Calculated properties

Compound, Space group, Case, Theory, DOS within ~0.2 eV of E_F [states/eV per atom]
niobium gallium carbide, "R-3m, rhombohedral", "(11-20)-oriented surface, 7.8 Å film", HSE06, 0.504
SrAl, -, "(10-10)-oriented film, about 12 Å thick, with In for the outermost Al", HISS+SOC, 0.780